Computed values

GGA-PBE predicts that a neutral Cd vacancy (site 2 of 2) in Cd2SnGeO6 (space group R3) (40-atom cell, from the pure elements) has a formation energy E<sub>f</sub> of 4.82 eV.
MACE-MPA-0 (machine-learned potential) gives a neutral Li interstitial in β-trisilicon tetranitride (in the silicon-rich limit, using a cell of 28 atoms) a formation energy E<sub>f</sub> of -0.91 eV.
GGA-PBE gives a neutral O monovacancy (site 1 of 2) in iron(III) tellurate (space group P4<sub>2</sub>/mnm) (36-atom simulation cell, with respect to the elemental phases) (remark: not the ground state) a formation energy E<sub>f</sub> of 1.73 eV.
PET-OMat-S+D3(BJ) (machine-learned potential) predicts that a neutral Se monovacancy (site 2 of 3) in ordered Mo<sub>0.75</sub>W<sub>0.25</sub>S<sub>1.25</sub>Se<sub>0.75</sub> (space group P3m1) (36-atom simulation cell, with respect to the elemental phases) has a formation energy E<sub>f</sub> of 2.96 eV.
LDA predicts that a neutral S monovacancy in MoSSe (space group P-6m2) (24-atom simulation cell, with respect to the elemental phases) (remark: doubtful: it includes the strain energy of another functional's geometry) has a formation energy E<sub>f</sub> of 3.73 eV.
PBE+D3(BJ) gives a neutral H interstitial in Sn2GeSi (space group P3m1) (under -0.75% of biaxial strain in the (0001) plane, 36-atom cell, from the pure elements) (remark: doubtful: it includes the strain energy of another functional's geometry) a formation energy E<sub>f</sub> of 1.03 eV.
r2SCAN+rVV10 gives a neutral Li vacancy in wurtzite LiBr (space group P63mc) (36-atom cell, Li-rich) (remark: doubtful: it includes the strain energy of another functional's geometry) a formation energy E<sub>f</sub> of 4.86 eV.
GGA-PBE gives a neutral O interstitial in AuAg intermetallic (space group R-3m) (in the silver-rich limit, using a cell of 32 atoms) (remark: doubtful) a formation energy E<sub>f</sub> of 1.10 eV.
LDA gives a neutral Ti monovacancy in titanium(IV) oxide (space group Fd-3m) (in the oxygen-rich limit, using a cell of 24 atoms) (remark: doubtful: it includes the strain energy of another functional's geometry) a formation energy E<sub>f</sub> of 8.84 eV.
GGA-PBEsol gives a neutral H interstitial in yttrium scandium aluminum nitride YSc<sub>2</sub>Al<sub>3</sub>N<sub>6</sub> (space group C2) (36-atom simulation cell, with respect to the elemental phases) a formation energy E<sub>f</sub> of 1.33 eV.
PBE+D3 predicts that a neutral Se vacancy (site 4 of 7) in Ga8Se7S (space group P3m1) (48-atom cell, from the pure elements) (remark: doubtful: it includes the strain energy of another functional's geometry) has a formation energy E<sub>f</sub> of 2.70 eV.
PET-OMat-S (machine-learned potential) predicts that a neutral Se vacancy in MgCd2S2Se (space group Cm) (under -2.4% of biaxial strain in the (11-20) plane (on the ordered crystal's own axes), 24-atom cell, from the pure elements) has a formation energy E<sub>f</sub> of 2.20 eV.
GGA-PBE predicts that a neutral Al monovacancy (site 4 of 5) in barium strontium aluminum germanide BaSrAl<sub>7</sub>Ge (space group P4mm) (30-atom simulation cell, with respect to the elemental phases) has a formation energy E<sub>f</sub> of 1.10 eV.
GGA-PBE predicts that a neutral Nb vacancy (site 2 of 2) in NbSiC2 (space group P3m1) (32-atom cell, from the pure elements) (remark: doubtful: it includes the strain energy of another functional's geometry) has a formation energy E<sub>f</sub> of 3.66 eV.
GGA-PBEsol gives a neutral single vacancy (site 1 of 2) in dhcp metallic silver (36-atom simulation cell, with respect to the elemental phases) (remark: doubtful) a formation energy E<sub>f</sub> of 1.05 eV.
r²SCAN gives a neutral N monovacancy (next to 1 Hf and 5 Ti) in ordered Hf<sub>0.4</sub>Ti<sub>0.6</sub>N (space group I4/mmm) (50-atom simulation cell, with respect to the elemental phases) a formation energy E<sub>f</sub> of 3.01 eV.
PET-OMat-S (machine-learned potential) predicts that a neutral Ni-on-Cu antisite in NiCuAl (space group P3m1) (27-atom cell, from the pure elements) has a formation energy E<sub>f</sub> of -0.30 eV.
r²SCAN gives a neutral Lu monovacancy in lutetium scandium nickel antimonide LuScNi<sub>2</sub>Sb<sub>2</sub> (space group R3m) (24-atom simulation cell, with respect to the elemental phases) a formation energy E<sub>f</sub> of 4.02 eV.
GGA-PBEsol gives a neutral P monovacancy in tungsten monophosphide (space group I4<sub>1</sub>md) (in the tungsten-rich limit, using a cell of 36 atoms) a formation energy E<sub>f</sub> of 1.46 eV.
MACE-MPA-0 (machine-learned potential) gives a neutral Y vacancy (6-fold site) in Y2SSe2 (space group P-6m2) (under -1% of biaxial strain in the (0001) plane (on the ordered crystal's own axes), 35-atom cell, from the pure elements) a formation energy E<sub>f</sub> of 5.99 eV.
PET-OMat-S (machine-learned potential) gives a neutral Ru antisite on the Mo site in molybdenum ruthenium phosphide MoRuP (space group P31m) (27-atom simulation cell, with respect to the elemental phases) a formation energy E<sub>f</sub> of 0.25 eV.
GGA-PBE gives a neutral Sc monovacancy in scandium(III) nitride (space group I4/mmm) (-3% biaxial (001) strain, 32-atom supercell, N-rich conditions) a formation energy E<sub>f</sub> of 5.17 eV.
GGA-PBEsol predicts that a neutral Mg antisite on the Sn site in ilmenite-type magnesium metastannate (40-atom simulation cell, with respect to the elemental phases) (remark: doubtful) has a formation energy E<sub>f</sub> of 2.50 eV.
GGA-PBE predicts that a neutral Si antisite on the Ti site in lutetium titanium silicide LuTiSi (space group P4/nmm) (24-atom simulation cell, with respect to the elemental phases) has a formation energy E<sub>f</sub> of 0.09 eV.